Calculated properties

Al(CH3CH(CH2)CH3)2(EtCp)_ads → Al(CH3CH(CH2)CH3)(EtCp)_ads + CH3CH(CH2)CH3_ads on the Al-terminated NiAl (100) surface; rev-vdW-DF2 (remark: this method missed its lab check; a bond is so stretched that an adsorbate may be little more than its pieces; an adsorbate's ring lies on the surface, and has nearly left its metal; no saddle was found on the path); energy of the proposed path's top above the adsorbed reactant 0.07 eV